Computed values

Compound  System  Method  Remark  ΔE<sub>m</sub> for three-dimensional migration [eV]
TiO2  Cu migration by the interstitial mechanism, anatase, charge +2, unpaired electrons: 1  r2SCAN  this method missed its lab check  0.91